Calculated properties

* B4 Ir4 Pb1 in P4₂/n: GGA-PBE K0 219 GPa
* Mo1 Re2 W1 in Fm3̄m: r²SCAN K0 340 GPa